DFT results

Ta-site Hf (site 2 of 2) in monoclinic ordered Ta0.5Nb0.5P (C2, no. 5) (1 in 9) was studied in r²SCAN, where its theoretical highest occupied to lowest unoccupied eigenvalue gap equals 0.000 eV.
Within LDA, a neutral S-on-Sn antisite (next to 2 S and 4 Te) in Sn3Ge3STe5 (P1) (24-atom cell) is found to have a theoretical highest occupied to lowest unoccupied eigenvalue gap of 0.000 eV.
C substituting for S (3-fold site) in chalcostibite CuSbS2 (Pnma) (12.5% C) was studied in MS0, where its theoretical highest occupied to lowest unoccupied eigenvalue gap equals 0.000 eV.
Within r²SCAN, a neutral In-site vacancy (site 4 of 5) in monoclinic ordered In0.875Ga0.125Te (C2, no. 5) (32-atom cell) is found to have a theoretical highest occupied to lowest unoccupied eigenvalue gap of 0.000 eV.
Within HISS, Se-site Sb (site 5 of 6) in triclinic Rb2ZnP2Se6 (P-1, no. 2) (1 in 24) is found to have a theoretical highest occupied to lowest unoccupied eigenvalue gap of 1.662 eV, a total spin moment m_s of the cell of 1 μB and a maximum spin magnetic moment on a single atom of 0.344 μB.
Ge-site Mn (site 2 of 2) in alpha-germanium(IV) nitride (1 in 12) was studied in HISS, where its theoretical highest occupied to lowest unoccupied eigenvalue gap equals 2.262 eV, its total spin moment m_s of the cell equals 3 μB and its maximum spin magnetic moment on a single atom equals 2.630 μB.
CuSnAsS4 (Imma) was studied in PBEsol, where its theoretical highest occupied to lowest unoccupied eigenvalue gap equals 0.071 eV.
Within SCAN+rVV10, Se-site Sb in monoclinic Cs2AgNbSe4 (C2/c, no. 15) (1 in 16) is found to have a theoretical highest occupied to lowest unoccupied eigenvalue gap of 0.579 eV.
Within HSE06, trigonal CsVS2O8 (P-3, no. 147) is found to have a theoretical highest occupied to lowest unoccupied eigenvalue gap of 3.220 eV and a maximum spin magnetic moment on a single atom of 1.682 μB.
C substituting for Se (3-fold site) in laitakarite (Bi4Se3) (R-3m) (1 in 12) was studied in HSE06+D3(BJ), where its theoretical highest occupied to lowest unoccupied eigenvalue gap equals 0.000 eV.
As-site Ge (next to 4 Al) in rhombohedral GaAl3As2Sb2 (R3m, no. 160) (1 in 8) was studied in rev-vdW-DF2, where its theoretical highest occupied to lowest unoccupied eigenvalue gap equals 0.000 eV.
Within EV93, Ti-site Ir in ilmenite-type zinc metatitanate (R-3, no. 148) (1 in 8) is found to have a theoretical highest occupied to lowest unoccupied eigenvalue gap of 0.140 eV.
Within r2SCAN50, Cl-site S in tetragonal LiAgCl2 (I-42d, no. 122) (1 in 16) is found to have a theoretical highest occupied to lowest unoccupied eigenvalue gap of 4.689 eV, a total spin moment m_s of the cell of 1 μB and a maximum spin magnetic moment on a single atom of 0.589 μB.
Within HSEsol, neutral Sb on the As site (site 2 of 3) in trigonal In5AlAs3Sb3 (P3m1, no. 156) (36-atom cell) is found to have a theoretical highest occupied to lowest unoccupied eigenvalue gap of 0.000 eV.
Ga-site Ge (site 1 of 5) in orthorhombic ordered In0.125Ga0.875Sb (Pmm2, no. 25) (1 in 14) was studied in HSE06, where its theoretical highest occupied to lowest unoccupied eigenvalue gap equals 0.000 eV.
Se-site Br (site 3 of 3) in rhombohedral ordered CdSe0.75Te0.25 (R3m, no. 160) (1 in 12) was studied in WC, where its theoretical highest occupied to lowest unoccupied eigenvalue gap equals 0.000 eV.